{"formula": "Ni3Sn2As2", "sg": "R-3m", "xc": "r2SCAN", "As 4s PDOS per atom integrated over occupied states": 1.7, "normalized first moment of the occupied As 4s projected density of states about EF [eV]": -11.11, "As 4p PDOS per atom integrated over occupied states": 3.6, "normalized first moment of the occupied As 4p projected density of states about EF [eV]": -3.62}
{"formula": "La2Ir4BiSb3", "sg": "P-4m2", "xc": "r2SCAN", "Bi 6s PDOS per atom integrated over occupied states": 1.7, "normalized first moment of the occupied Bi 6s projected density of states about EF [eV]": -11.79, "Bi 6p PDOS per atom integrated over occupied states": 3.1, "normalized first moment of the occupied Bi 6p projected density of states about EF [eV]": -4.21, "Sb 5s PDOS per atom integrated over occupied states": 1.5, "normalized first moment of the occupied Sb 5s projected density of states about EF [eV]": -10.45}
{"formula": "Cs2PtI6", "sg": "Fm-3m", "xc": "r2SCAN+rVV10", "Cs 5p PDOS per atom integrated over occupied states": 6.0, "occupied Cs 5p band center relative to the valence band maximum [eV]": -7.39, "Pt 5d PDOS per atom integrated over occupied states": 8.7, "occupied Pt 5d band center relative to the valence band maximum [eV]": -3.61, "I 5p PDOS per atom integrated over occupied states": 5.3, "occupied I 5p band center relative to the valence band maximum [eV]": -1.62}
{"formula": "TlBiCdCl6", "sg": "P-31c", "xc": "r2SCAN+rVV10", "Cd 4d PDOS per atom integrated over occupied states": 10, "occupied Cd 4d band center relative to the valence band maximum [eV]": -7.15, "Cl 3p PDOS per atom integrated over occupied states": 5.5, "occupied Cl 3p band center relative to the valence band maximum [eV]": -2.06}
{"formula": "Cu2Ni5La5", "sg": "#12", "xc": "r2SCAN", "La 5d PDOS per atom integrated over occupied states": 2.4, "normalized first moment of the occupied La 5d projected density of states about EF [eV]": -2.15, "La 4f PDOS per atom integrated over occupied states": 0.2, "normalized first moment of the occupied La 4f projected density of states about EF [eV]": -1.60, "Ni 3d PDOS per atom integrated over occupied states": 8.9, "normalized first moment of the occupied Ni 3d projected density of states about EF [eV]": -1.73}
{"formula": "Zn8La2Ca", "sg": "#71", "xc": "r2SCAN", "La 5d PDOS per atom integrated over occupied states": 3.1, "normalized first moment of the occupied La 5d projected density of states about EF [eV]": -1.83, "La 4f PDOS per atom integrated over occupied states": 0.2, "normalized first moment of the occupied La 4f projected density of states about EF [eV]": -1.28, "Zn 3d PDOS per atom integrated over occupied states": 10, "normalized first moment of the occupied Zn 3d projected density of states about EF [eV]": -7.34}
{"formula": "AlZrSc2", "sg": "#139", "xc": "r2SCAN", "Sc 3d PDOS per atom integrated over occupied states": 1.9, "normalized first moment of the occupied Sc 3d projected density of states about EF [eV]": -1.14, "Zr 4d PDOS per atom integrated over occupied states": 3.2, "normalized first moment of the occupied Zr 4d projected density of states about EF [eV]": -1.30, "Al 3p PDOS per atom integrated over occupied states": 2.6, "normalized first moment of the occupied Al 3p projected density of states about EF [eV]": -2.04}
{"formula": "Zn5Ag4Ca2", "sg": "#69", "xc": "r2SCAN", "Ag 4d PDOS per atom integrated over occupied states": 9.9, "normalized first moment of the occupied Ag 4d projected density of states about EF [eV]": -5.26, "Zn 3d PDOS per atom integrated over occupied states": 10, "normalized first moment of the occupied Zn 3d projected density of states about EF [eV]": -7.55}
{"formula": "NiAgLi2F6", "sg": "#1", "xc": "r2SCAN+U", "Ag 4d PDOS per atom integrated over occupied states": 9.3, "occupied Ag 4d band center relative to the valence band maximum [eV]": -2.53, "Ni 3d PDOS per atom integrated over occupied states": 8.1, "occupied Ni 3d band center relative to the valence band maximum [eV]": -2.10, "F 2p PDOS per atom integrated over occupied states": 5.7, "occupied F 2p band center relative to the valence band maximum [eV]": -3.37}
{"formula": "Sn2La6GeTe3", "sg": "#12", "xc": "r2SCAN+rVV10", "Te 5s PDOS per atom integrated over occupied states": 1.6, "normalized first moment of the occupied Te 5s projected density of states about EF [eV]": -11.37, "Te 5p PDOS per atom integrated over occupied states": 4.5, "normalized first moment of the occupied Te 5p projected density of states about EF [eV]": -3.11}
{"formula": "MnIrO4", "sg": "I41md", "xc": "r2SCAN+U", "Mn 3d PDOS per atom integrated over occupied states": 4.8, "normalized first moment of the occupied Mn 3d projected density of states about EF [eV]": -4.95, "Ir 5d PDOS per atom integrated over occupied states": 6.6, "normalized first moment of the occupied Ir 5d projected density of states about EF [eV]": -3.82, "O 2p PDOS per atom integrated over occupied states": 4.9, "normalized first moment of the occupied O 2p projected density of states about EF [eV]": -4.72}
{"formula": "Zn2PbTl3F9", "sg": "#164", "xc": "r2SCAN", "Tl 6s PDOS per atom integrated over occupied states": 1.9, "occupied Tl 6s band center relative to the valence band maximum [eV]": -2.54, "Tl 6p PDOS per atom integrated over occupied states": 0.5, "occupied Tl 6p band center relative to the valence band maximum [eV]": -3.48, "Pb 6s PDOS per atom integrated over occupied states": 1.8, "occupied Pb 6s band center relative to the valence band maximum [eV]": -4.73}